r2SCAN run on monoclinic Cm₅Nb₂O₁₂ in C2/m finished: electron mass (along c) = 0.80 m_e, electron mass (along b) = 10 m_e
HSE06 run on monoclinic CsCd₂ScBr₈ in C2/m finished: calculated band gap = 3.49 eV
r2SCAN run on orthorhombic Mn₃Pd₄Pt in Cmmm finished: sizes of spin moments (with spin-orbit coupling, Mn) = 4.13 μB, net spin moment (with spin-orbit coupling) = 4.10 μB per formula unit
r2SCAN run on Pu2C3-type Gd₂C₃ finished: volume = 14.5 Å³ per atom
r2SCAN run on Gd2Be2GeSi in P-6m2 finished: formation energy = -0.69 eV per atom
r2SCAN+rVV10 run on cubic Cr₂SnTe₄ in Fd-3m finished: nearest neighbours (Cr–Te) = 2.78 Å, nearest neighbours (Sn–Te) = 2.92 Å
r2SCAN run on orthorhombic LiNb₃Cl₈ in Cmce finished: elastic constant (C11) = 39.8 GPa, elastic constant (C12) = 13.8 GPa, elastic constant (C13) = 13.6 GPa, elastic constant (C22) = 44.2 GPa, elastic constant (C23) = 16.8 GPa, elastic constant (C33) = 47.1 GPa
r2SCAN run on tetragonal Au₅Sb in P4/mmm finished: states at Fermi level with spin-orbit coupling = 0.26 per eV per atom
r2SCAN run on triclinic RbRu₂(P₂O₇)₂ in P-1 finished: electron mass (at 4° from [11−1]) = 3.3 m_e, electron mass (at 18° from [1−1−1]) = 30 m_e
r2SCAN shifted to the HSE06 gap run on tetragonal K₄RuO₄ in I4/m finished: refractive index at 589 nm (across c) = 2.17, refractive index at 589 nm (along c) = 1.80
r2SCAN run on orthorhombic RbFeTiS₃ in Cmcm finished: energy above hull = 1 meV/atom, cohesive energy = 4.47 eV/atom, density = 3.66 g/cm³
HSE06 run on monoclinic KNa₂InCl₄ in P2/m finished: calculated least direct gap = 3.84 eV, calculated band gap with spin-orbit coupling = 3.61 eV
r2SCAN+rVV10 shifted to the HSE06 gap run on triclinic C₁₈H₁₇BrO₂S in P-1 finished: onset of direct absorption at 1 per μm = 4.57 eV, calculated onset above band gap = 0.02 eV, onset of direct absorption at 10 per μm = 4.59 eV, direct absorption at 589 nm = 0.00 per μm, efficiency of an ideal solar cell 0.5 μm thick by direct absorption = 0.0 %
r2SCAN run on tetragonal Hf₄CoZn₃ in P4/mmm finished: plasma frequency = 2.54 eV, rms Fermi velocity = 2.49 ×10⁵ m/s, resistivity times mean free path = 22.5 ×10⁻¹⁶ Ω m², lowest plasma frequency = 2.01 eV, highest plasma frequency = 2.77 eV, resistivity times mean free path along best axis = 19.7 ×10⁻¹⁶ Ω m²
r2SCAN run on tetragonal Zr₄InSi in P4/mcc finished: states at the Fermi level = 0.81 per eV per atom
r2SCAN run on monoclinic MgPd₂In₆ in C2/m finished: nearest neighbours (Mg–Pd) = 2.67 Å, nearest neighbours (Pd–In) = 2.71 Å